DFT results

Formula & Space group & System & Functional & Remark & Result \\
\hline
aluminum monoxycarbide & I$\bar{4}$2d & - & GAM & - & static relative permittivity 12 \\
CsLi$_2$Sb & Pmmn & (100) surface plane, 4.8 Å film & r2SCAN+SOC & doubtful: it includes the strain energy of another functional's geometry & E$_{surf}$ 0.4 J/m² \\
RaGa$_2$SiSe$_6$ & P1 & point defect V$_{Ga}^{×}$ (site 1 of 2), 30-atom cell & r2SCAN & - & avg. 1NN radial relaxation around the defect (+ outward, − inward) -0.220 Å; displacement d$_{max}$ of the most displaced host atom 0.798 Å \\
CdIn4P4S & R3m & - & GW (G0W0 from PBE) & - & computed largest spacing between adjacent energy levels near the Fermi level 1.038 eV; computed highest occupied to lowest unoccupied eigenvalue gap 1.038 eV \\
LaScZn2 & P4/mmm & Y substituting for La, 1 in 8 & PBEsol & - & substitutional energy -0.1 eV \\
Cd2Zn2Se3Te & Cm & As substituting for Se (site 1 of 6), 1 in 12 & LDA & doubtful: it includes the strain energy of another functional's geometry & substitutional energy 1.8 eV \\
titanium dibromide & C2/m & sheet, 2 layers & r2SCAN+D3(BJ) & - & average nearest-neighbor distance ⟨d$_{NN}$⟩ 2.590 Å; geometric thickness (center to center of the outermost atoms) 10.49 Å; average interlayer distance d 6.709 Å \\
Ba$_2$CaCr$_2$O$_6$ & I4/mmm & point defect V$_{Ba}^{×}$, 44-atom cell & SOGGA & - & total spin moment per cell 22 Bohr magnetons; maximum site-projected spin moment 2.596 Bohr magnetons \\
Y$_3$Ni$_2$CuAl$_3$ & P$\bar{6}$2m & - & HSE06 & - & computed E$_{gap}$ 0.0 eV \\
MnCu$_3$Al$_4$ & P4/mmm & (110) surface plane, 6.2 Å film & PBEsol+DMFT & - & largest paramagnetic-state d-shell local moment at long times 3.358 Bohr magnetons; largest instantaneous d-shell magnetic moment 3.517 Bohr magnetons \\
ZrTa2 & P63/mmc & (10-10) surface, 4.8 Å film & r2SCAN+D3(BJ) & - & computed E$_{gap}$ 0.0 eV \\
Sn$_3$Mg$_2$Se$_2$Te$_3$ & Immm & - & PBEsol & - & cell volume per atom 27 Å3/atom \\
CoNiCuAl & F-43m & (110) surface, 4.0 Å film & MACE-MPA-0 (machine-learned potential) & - & E$_{surf}$ 1.8 J/m² \\
Ti$_6$Pb$_2$O & P$\bar{3}$m1 & - & PBEsol & - & density of states within about 0.4 eV of the Fermi energy 1.053 states/eV per atom \\
yttrium dicarbide & C2/m & point defect N$_{C}$ (next to 1 C), 1 in 16 & SOGGA & - & density of states within about 0.4 eV of the Fermi energy 0.147 states/eV per atom \\
BaFeAl$_3$ & Pm$\bar{3}$m & point defect Cu$_{Fe}$, 1 in 7 & HSE06 & - & density of states within about 0.4 eV of the Fermi energy 0.308 states/eV per atom \\